| crystal | symmetry | functional | Hill-averaged shear modulus G$_H$ [GPa] | isotropic Young's modulus in the Voigt–Reuss–Hill (VRH) scheme [GPa] | C11 [GPa] | C12 [GPa] | C13 [GPa] | C33 [GPa] |
|---|---|---|---|---|---|---|---|---|
| AlGa$_2$As$_2$Sb | P3m1 | PET-OMat-S (machine-learned potential) | 33.63 | 83.77 | 104.6 | 32.32 | 26.18 | 115.1 |